## AlN (P63mc), ordered alloy with C on 1 of 8 N sites, wurtzite structure, neutral Al8N7C cell of symmetry Cm, in tension along [0001], other stresses relaxed
r2SCAN results
remark: the cell distorts with no load, and only one orientation of that was followed
length of the most stretched Al–N bond at 0% tensile strain: 1.909 angstrom
length of the most stretched Al–N bond at 1% tensile strain: 1.917 angstrom
length of the most stretched Al–N bond at 2.5% tensile strain: 1.931 angstrom
length of the most stretched Al–N bond at 3.1% tensile strain: 1.937 angstrom